CaCePd2As2 (space group Pmma), -2.4% uniaxial strain along [001] by PBEsol => longest distance from Pd to its first shell of neighbours 2.482 Å, mean transverse strain 1.035 %
RuCo₂IrRh₂Al₆ (space group No. 25), Pmm2 chemical order, 50% hetero-pairs by HSE06 (remark: doubtful: it includes the strain energy of another functional's geometry) => energy relative to the Pmm2 order with 33% unlike pairs -4.375 meV/atom